Simulation summary

Formula & Case & Theory & Remark & Total energy minus that of the AbBcBbA BaAcAaB stacking [meV per unit cell] & Perpendicular distance between facing atomic planes of neighbouring layers [Å] & out-of-plane potential difference (top minus bottom, in vacuum) [mV] \\
\hline
a bilayer of MoSiGeN4 (N-Si-N-Mo-N-Ge-N from the bottom) in AbBcBbA AcCbCcA stacking & sites lettered from the bottom, anions in capitals & rev-vdW-DF2 & not checked against measurements & 77.14 & 3.443 & -1044.6 \\